Be6S5O (space group P31m), -0.8% biaxial strain in the (0001) plane / PET-MAD-S 1.6 (machine-learned potential) / average volume per atom 12.8 Å³ per atom
Ir4Sb3AsSe4 (space group R3) / r²SCAN / average ε∞ 15.91 / zero-frequency electronic refractive index (directional average) 3.989
Pb3Si2C3 (space group Fmm2) / LDA / electronic density of states near the Fermi level (within about 0.2 eV) 0.595 states/eV per atom
YCuInAl4 (space group P4/mmm) / HSE06 / calculated bandgap energy 0.00 eV
Tl2SnHg2Te4 (space group C2/m) / r²SCAN (remark: without LO-TO splitting) / highest Γ-point phonon frequency 130 cm^-1
Sr4SeS3 (space group Pm-3m) / r²SCAN / average volume per atom 28.5 Å³ per atom
Ca2Mg3Zn (space group R-3m) / AM05 / lowest zone-center optical phonon frequency (negative if imaginary) 83.81 cm^-1
TiVSi (space group P4/nmm) / N12 / ΔHf -0.87 eV/atom